formula & space group & theory & density of states within about 0.4 eV of the Fermi energy [states/eV per atom] \\
\hline
Ta2TiC3 & P-3m1 & HSE12 & 0.243 \\